DFT results

When Mg substituting for Ag in LaAu10Ag2 (space group P-1) (1 in 4) is calculated with DFT-HSE06, the electronic DOS in a window of about ±0.4 eV centered on the Fermi energy is 0.263 states/eV per atom.